Computed values

LAK on r2SCAN geometries predicts that an O atom (bonded to 2 In, 1 Ga and 1 Zn; 2.74 Å from the defect) at an O vacancy (charge 0; the missing O was bonded to 2 In and 2 Zn; nearest metals In at 1.8 Å, In at 2.2 Å, Zn at 2.5 Å and Zn at 2.6 Å) in low-density amorphous structure of InGaZnO4 at 5.24 grams per cubic centimetre (remark: such values missed their lab check; a learned potential made the glass) has a ¹⁷O quadrupole coupling C_Q (eQV_zz/h) of 3.14 MHz.